* IrMn3Ag2 (#6), (001)-plane biaxial strain: -2%: CHGNet 0.3.0 (machine-learned potential) volume 15.2 Å³/atom